Q: What does DFT-PBE give for neutral V_{Ni} (site 2 of 2) in rhombohedral Ni₄MgS₈ (R3̄m, No. 166) (supercell of 26 atoms)?
A: The mean radial displacement of the defect's first coordination shell (positive outward) is 0.034 angstrom and the maximum host-atom displacement is 0.121 angstrom.

Q: What does DFT-PBE give for a neutral Ge-on-Si antisite in Ge3Si3N8 (P-6) (28-atom cell)?
A: The mean radial displacement of the defect's first coordination shell (positive outward) is 0.082 angstrom and the maximum host-atom displacement is 0.092 angstrom.

Task: estimate the DFT-PBEsol result for neutral V_{S} in rhombohedral Ag₃AsS₃ (silver thioarsenite) (R3c, No. 161) (supercell of 28 atoms).
Answer: mean radial displacement of the defect's first coordination shell (positive outward) -0.481 angstrom and maximum host-atom displacement 1.361 angstrom

Task: estimate the DFT-r2SCAN result for neutral V_{Sb} (next to 3 Al and 1 Ga) in trigonal AlGa₂AsSb₂ (P3m1, No. 156) (supercell of 24 atoms).
Answer: mean radial displacement of the defect's first coordination shell (positive outward) -0.177 angstrom and maximum host-atom displacement 0.696 angstrom

Q: What does DFT-PBEsol give for a neutral Se-on-Cu antisite in CuSe2 (Pnnm) (24-atom cell)?
A: The mean radial displacement of the defect's first coordination shell (positive outward) is 0.161 angstrom and the maximum host-atom displacement is 0.186 angstrom.

Q: What does DFT-PBEsol give for a neutral Ge vacancy (next to 4 Si) in Si4Ge3Sn (P3m1) (32-atom cell)?
A: The mean radial displacement of the defect's first coordination shell (positive outward) is -0.182 angstrom and the maximum host-atom displacement is 0.381 angstrom.

Task: estimate the DFT-PBEsol result for a neutral Hf vacancy (next to 6 C) in Hf2CN (R-3m) (32-atom cell).
Answer: mean radial displacement of the defect's first coordination shell (positive outward) 0.074 angstrom and maximum host-atom displacement 0.087 angstrom

Task: estimate the DFT-PBEsol result for neutral N_{Ga} in orthorhombic Al₂GaN₃ (Cmc2₁, No. 36) (supercell of 24 atoms).
Answer: mean radial displacement of the defect's first coordination shell (positive outward) 0.023 angstrom and maximum host-atom displacement 0.248 angstrom

Q: What does DFT-PBEsol give for neutral Zn_{Si} in rhombohedral ZnSiO₃ (zinc metasilicate) (R32, No. 155) (supercell of 40 atoms)?
A: The mean radial displacement of the defect's first coordination shell (positive outward) is 0.192 angstrom and the maximum host-atom displacement is 0.283 angstrom.

Task: estimate the DFT-PBE result for a neutral O vacancy (site 2 of 8) in Hf3ZrO8 (P1) (24-atom cell).
Answer: mean radial displacement of the defect's first coordination shell (positive outward) 0.007 angstrom and maximum host-atom displacement 0.076 angstrom

Task: estimate the DFT-PBE result for neutral Mo_{W} in orthorhombic MoWN₂ (Pmm2, No. 25) (supercell of 32 atoms).
Answer: mean radial displacement of the defect's first coordination shell (positive outward) 0.035 angstrom and maximum host-atom displacement 0.051 angstrom

Task: estimate the PBE+D3(BJ) result for a neutral S-on-W antisite in NbWS2Se2 (P3m1) (24-atom cell).
Answer: mean radial displacement of the defect's first coordination shell (positive outward) 0.087 angstrom and maximum host-atom displacement 0.177 angstrom